Calculated properties

r2SCAN+rVV10 predicts that a tetragonal InGaAs2(112) [zincblende (110)]/cubic Ge(110) stack, lattice match 3 has a W_sep of 1.97 J/m2, a closest atomic contact across the interface of 2.44 Å and a potential energy step across the interfacial dipole layer of -0.24 eV. r2SCAN with HSE06 band edges gives Al2O3 with an Al3Zr metal gate (remark: a learned potential made the glass; doubtful) a p-type barrier height of 4.641 eV.